Task: estimate the DD-PBE0 on HSE06 geometries result for substitutional chromium on the hafnium site in HZO (Pc) (polar orthorhombic phase, Hf and Zr in alternate (001) planes, charge -1, spin 3/2, about C1 symmetry, nucleus: O with 1 Cr at 2.05 Å, 1 Zr at 2.12 Å and 1 Hf at 2.13 Å, 2.05 Å from the atom with the most spin).
Answer: isotropic ¹⁷O HFCC 3.04 MHz, A_dip(¹⁷O) (A∥ = A_iso + 2A_dip) 1.34 MHz and Voronoi atomic spin population ρ 0.016 electrons

Q: What does DFT-HSE06 give for substitutional silicon on the hafnium site adjacent to substitutional sulfur on the oxygen site in monoclinic hafnium oxide (charge -1, spin 1/2, on the O site with 4 Hf at a mean 2.20 Å, about C1 symmetry, nucleus: O with 1 Si at 1.66 Å and 2 Hf at 2.10 to 2.19 Å, 1.66 Å from the atom with the most spin) (remark: this charge is never the stable one)?
A: The isotropic ¹⁷O HFCC is -50.0 MHz, the A_dip(¹⁷O) (A∥ = A_iso + 2A_dip) is -4.44 MHz, the quadrupolar coupling constant χ of oxygen-17 is -3.20 MHz, the η_Q is 0.74, the Voronoi atomic spin population ρ is 0.034 electrons and the atomic s spin population ρ_s (PAW sphere) is 0.005 electrons.

Task: estimate the DD-PBE0 on HSE06 geometries result for substitutional yttrium on the zirconium site adjacent to substitutional hafnium on the zirconium site in monoclinic zirconia (P21/c) (charge +1, spin 1, about C1 symmetry, nucleus: O with 3 Zr at 2.07 to 2.17 Å, 2.67 Å from the atom with the most spin).
Answer: isotropic ¹⁷O HFCC -4.72 MHz, A_dip(¹⁷O) (A∥ = A_iso + 2A_dip) -5.64 MHz, quadrupolar coupling constant χ of oxygen-17 0.91 MHz and Voronoi atomic spin population ρ 0.066 electrons

Task: estimate the PBEsol on HSE06 geometries result for substitutional zinc on the aluminum site adjacent to substitutional hafnium on the aluminum site in alpha-alumina (R-3c) (charge +1, spin 1/2, about C1 symmetry, nucleus: O with 3 Al at 1.82 to 1.94 Å and 1 Zn at 1.92 Å, 3.09 Å from the atom with the most spin) (remark: HSE06, which gave the structure, may spread the hole too far).
Answer: isotropic ¹⁷O HFCC -3.45 MHz, A_dip(¹⁷O) (A∥ = A_iso + 2A_dip) -10.2 MHz, quadrupolar coupling constant χ of oxygen-17 2.54 MHz and Voronoi atomic spin population ρ 0.062 electrons